r2SCAN+rVV10 predicts that Si_2O≡Si dangling bond near the Si(001)/Al2O3 interface (0.6 Å into the Si from interface 2, the lower (001) face of Si against Al2O3, total charge 0, reaction: Si• + HF → Si-F + H) (remark: one path at one site in one model; the released atom ends up bonded, not free; an end point may not be fully relaxed; not checked against measurements) has a relative energy of the final state (zero: separated neutral dangling bond and HF gas molecule) of -1.18 eV. r2SCAN+rVV10 predicts that the band of the rock of NH2 bonded to Si (mixed with the Si-N stretch of NH2 bonded to Si; the lower in wavenumber of 2 such; 3 modes per cell) at the reacting site before the step N-H* + SiMe3(NMe2) → N-SiMe3* + HNMe2 on amorphous Si3N4 with 4.3 NH2 and 4.3 NH per nm² (1.2 nm² cell) (remark: such values missed their lab check in r2SCAN+rVV10; one small patch, and a learned potential made the glass) has an intensity-weighted mean harmonic frequency of 864 cm^-1 and a harmonic band position after H → D exchange of 687 cm^-1. RPBE//r2SCAN+rVV10 predicts that the ligand transfer F* + SiHCl(CH3)2 → Cl* + SiHF(CH3)2, which hands Cl to a top Ga atom (originally bonded to 5 F) on GaF3(01-12) surface at its five-coordinated site (surface area of 2.01 nm² per cell) (remark: not checked against measurements; the ligand ends on another atom) has an energy change from the most tightly bound state found to the separated products of 0.37 eV. ωB97M-V/SMD//B3LYP-D4 with 12 explicit outer waters predicts that the water-solvated [RuO(SO4)(H2O)4] complex (octahedral, triplet, ligand bound by 1 sulfuryl O; ligand, in any protonation state: sulfate) has a net IAO charge on the outer-sphere waters of 0.24 e. ωB97M-V/SMD//B3LYP-D4 gives the Si–N bond-breaking reaction between H3PO4 and Si(OH)3-NHSiH3 (silicon nitride in the cluster approximation) under aqueous conditions (microsolvated with 1 extra H2O, 1 mol·L⁻¹ etchant, associative (via adduct)) (remark: this method missed its lab check) an electronic energy ΔE of the prereaction complex referenced to the free reactants of -46.6 kJ/mol, an electronic energy of the first transition state (Si-O bond formation) relative to the separated reactants of -37.4 kJ/mol, an E_el(adduct intermediate) − E_el(separated reactants) of -82.8 kJ/mol, an electronic energy of the second transition state (Si–N bond breaking) with respect to the isolated reactants of -56.0 kJ/mol and a product complex (PC) electronic energy relative to infinitely separated reactants of -102.9 kJ/mol. PBE0-D3(BJ)//ωB97X-D3(BJ) predicts that the gas-phase abstraction Rh(MeCp)(chd) + CH3 → Rh(cyclo[C(CH2)CHCHCHCH])(chd) + CH4 (chd: 1,3-cyclohexadiene) (remark: the same calculation in ωB97M-V missed its lab check on activation energies) has an enthalpic barrier at 298 K from infinitely separated reactants along the doublet reaction path of 27.8 kJ/mol. rev-vdW-DF2 predicts that an adlayer of atomic Al on Al/Cu-terminated η2-CuAl(001) (axes b < c < a) (in-plane cell area 1.23 nm²) (remark: the surface itself rearranges) has a work function of the adsorbate-covered surface at 16.2 per nm² of 4.21 eV and a mean Bader charge per adsorbate at 16.2 per nm² of 0.15 e. r2SCAN on PBEsol geometries gives randomly distributed S_W substitutional defects in cubic W (tungsten) (space group No. 229) (6.0 defects per 100 lattice sites) (remark: not fully relaxed) an approximate W share of the projected DOS at the Fermi level of 98 % and an approximate S share of the projected DOS at the Fermi level of 2 %. PBEsol at r2SCAN's lattice predicts that N on O's site next to interstitial H in alpha-quartz GeO2 (space group P3121) (charge +1, C1 symmetry, local vibrational mode: the highest of 3, mainly a stretch of N-H) has a harmonic frequency ω of 3065 cm^-1. r2SCAN+rVV10 predicts that a single V adatom on bare GaN(10-10) (remark: this method missed its lab check on barriers; a lower site may have been missed; the adatom is metastable, as it's lower once it enters or rearranges the surface; assumes that the spin changes freely along the path; functionals disagree on its spin) has a hopping diffusion barrier E_hop along the lowest-barrier direction of 0.580 eV and an adatom migration barrier for hopping in the second most favorable direction of 2.051 eV. DFT (PBEsol) predicts that the band of the Ge-B stretch of BH2 bonded to Ge and Si (mixed with the twist of BH2 bonded to Ge and Si; one mode per cell) at the reacting site after the step BH3(g) + H* → BH2* + H2(g) (at a surface Ge atom next to Si) on H-terminated Si(001)-(2×1) (in-plane cell area of 2.4 nm²) (remark: the product may have lower forms) has an average bond length for the stretching mode of 1.968 Å. dielectric-dependent range-separated hybrid r2SCAN gives Zr on B's site in free-standing monolayer h-BN (remark: such values missed their lab check) a (+/0) thermodynamic transition level above the valence band edge of 3.19 eV and a CTL (+1/0) w.r.t. vacuum of -4.66 eV. RPBE on rescaled r2SCAN geometries predicts that an unsupported (110) film with a thickness of 0.42 nm, made of cubic OsSi (osmium monosilicide) (space group No. 221) (number of atomic layers N = 2) has a g(E_F), electronic density of states per atom at the Fermi level of 1.02 states/(eV atom). DFT (r2SCAN) gives an O atom (bonded to 2 Ga and 1 Zn; 2.69 Å from the defect) at an O vacancy (charge +2; the missing O was bonded to 2 Ga and 1 Zn; nearest metals Ga at 1.9 Å, Zn at 2.0 Å, Ga at 2.7 Å, Ga at 3.3 Å and Zn at 3.4 Å) in a-GaZnO (Ga:Zn = 1:1) (remark: not checked against measurements; a learned potential made the glass; without the cell's charged background, about 0.2 eV higher per unit of positive charge; with the core hole its sign may differ) an initial-state ΔBE(O 1s) vs. the O mean in the defect-free film of -0.04 eV and an initial-state contribution to the O 1s binding energy shift, referenced to the same atom with no defect present of 0.43 eV. ωB97M-V/SMD//B3LYP-D4 gives the transition state in the aqueous oxidation of the Ge-Ge bond of GeH3-GeH3 (a cluster model of germanium) by H2O2 with HCl (3 further explicit waters, etchant at 1 mol/L, its parts already together, one-step oxidation; at this point: 2 Ge-O bonds form, Ge-Ge breaks, O-O breaks and H transfer) (remark: probably too high, as this functional overestimates saddles with a long O-O bond) a Ge(central)–Ge(leaving) Wiberg index of 0.73, an intrinsic atomic orbital (IAO) charge on the Ge center of 0.36 e, a net atomic charge of the leaving Ge from IAO population analysis of 0.36 e and a Ge-O WBO (bond being formed) of 0.21. DD-PBE0 on HSE06 geometries gives Tc on C's site in C (space group Fd-3m) (charge 0, spin 1/2, about D2d symmetry, nucleus: C with 4 C at 1.50 to 1.56 Å, 2.59 Å from the atom with the most spin, mean of 8 alike) an A_iso(¹³C) of 8.65 MHz, an anisotropic ¹³C HFC A_aniso (A∥ = A_iso + 2A_aniso) of 1.42 MHz and a N↑ − N↓ in the atom's Voronoi cell of 0.007 electrons. r2SCAN molecular dynamics gives the recoil ejection of Al(NH3) from the surface of NH2/NH3 (3:1) on AlN(0001), one ligand per top Al atom (1.00 nm² cell, 0 K, initial velocity along the outward normal given to the whole Al(NH3) unit, which is anchored by 3 Al-N bonds and whose Al sits 2.54 Å below the top atom) (remark: not checked against measurements) an outward E_kin of Al after escape (estimate for 23.66 eV recoil) of 0.29 eV and an outward E_kin of Al after escape (estimate for 24.96 eV recoil) of 1.27 eV. DFT (r2SCAN) predicts that W substituting for Ru at the RuAl(110)/Ti-terminated TiN(111) coincidence interface (solute occupying the most open Ru site, one per 1.64 nm², surface cells matched 13:21, rotated by 11.3°, TiN strained 1.7% and -1.2%) (remark: not checked against measurements; an idealized interface, with no sites tried inside the TiN) has an energy of the segregated solute minus that of the solute on a substitutional site in bulk RuAl of 0.32 eV. hybrid DFT (HSE06) gives Cl on O's site in amorphous In-Ga-Zn oxide (In:Ga:Zn = 1:1:2) (at an O site originally bonded to Zn at 1.93 Å, Zn at 2.01 Å, In at 2.08 Å, Zn at 2.11 Å, Fermi level at the conduction band minimum, against ½Cl2 and ½O2) (remark: a learned potential made the glass; not checked against measurements; one site in one model; includes a lasting rearrangement of the glass) an E_f (q = +1) of 1.14 eV. PBEsol on HSE06 geometries predicts that an Al–Lu defect pair (Al_Hf–Lu_Hf) in monoclinic hafnium dioxide (charge -1, spin 1/2, about C1 symmetry, nucleus: O with 3 Hf at 2.10 to 2.15 Å and 1 O at 2.18 Å, 2.18 Å from the atom with the most spin) (remark: this charge is never the stable one) has an isotropic ¹⁷O hyperfine constant A_iso of -48.7 MHz, an electron–nuclear dipolar coupling constant T for ¹⁷O (A∥ = A_iso + 2T) of -62.5 MHz, a quadrupolar coupling constant χ of oxygen-17 of -5.21 MHz and a N↑ − N↓ in the atom's Voronoi cell of 0.393 electrons. DFT (r2SCAN) gives an O atom (bonded to 3 Ga; 2.00 Å from the defect) at an O vacancy (charge +2; the missing O was bonded to 3 Ga; nearest metals Ga at 1.7 Å, Ga at 2.4 Å, Ga at 2.7 Å, Ga at 2.9 Å and Ga at 3.2 Å) in a-GaZnO (Ga:Zn = 5:1) (remark: not checked against measurements; a learned potential made the glass; without the cell's charged background, about 0.2 eV higher per unit of positive charge; with the core hole its sign may differ) an initial-state ΔBE(O 1s) vs. the O mean in the defect-free film of 0.43 eV and an initial-state contribution to the O 1s binding energy shift, referenced to the same atom with no defect present of 0.47 eV. DFT (r2SCAN) gives the metal with the most spin at an O vacancy (charge +1) in amorphous In-Ga oxide (In:Ga = 2:1) (remark: not checked against measurements; a learned potential made the glass; this method's Ga and In couplings were 30 to 70% too small in two measured radicals; the isotropic part lacks core polarization; such forms are almost never the stable ones; most sites may ionize in a larger cell; some sites ionize in HSE06) a ⟨A_iso(⁶⁹Ga)⟩ over 7 sites where that is Ga of 1698 MHz, a minimum ⁶⁹Ga A_iso over 7 sites where that is Ga of 1161 MHz, a highest isotropic ⁶⁹Ga hyperfine coupling constant among 7 sites where that is Ga of 2562 MHz and a 1σ of the isotropic ⁶⁹Ga HFC over 7 sites where that metal is Ga of 507 MHz. r2SCAN+rVV10//rev-vdW-DF2 predicts that the splitting of surface-bound H2O into surface-bound OH and H on the rhodium (211) surface already carrying 1.7 ethylcyclopentadienyl ligands per square nanometer (in-plane cell area 1.78 nm²) (remark: the same calculation in rev-vdW-DF2 missed its lab check on clean surfaces' barriers; the slab's lower magnetic state isn't used) has an activation energy from the adsorbed reactant of 0.71 eV and a reverse activation energy relative to the separately adsorbed products of 1.29 eV. transition-state theory on r2SCAN+rVV10 with RPBE's prefactor predicts that Hf/Ni(100), single adatom at a close-packed step (remark: this method missed its lab check on barriers; the adatom is metastable, as it's lower once it enters or rearranges the surface) has a downhill hop rate across the step edge, per path, 25 °C of 6.7e-14 s⁻¹, a downhill hop rate across the step edge, per path, 100 °C of 8.5e-09 s⁻¹, a downhill hop rate across the step edge, per path, 250 °C of 0.0056 s⁻¹ and a downhill hop rate across the step edge, per path, 400 °C of 9.5 s⁻¹.